DFT results

[r²SCAN] Sn₂Ti₂O₇ in No. 12: transverse speed of sound in a polycrystal = 3.071 km/s, elastic Debye temperature = 421.2 K
[r²SCAN] antiferroelectric potassium cyanide, sheared by +6.75% between the [001] and [100] axes: static dielectric constant = 4.5; vs lab value: unstrained KCN (Fm-3m): static permittivity 6.15 (298 K, at 2 MHz)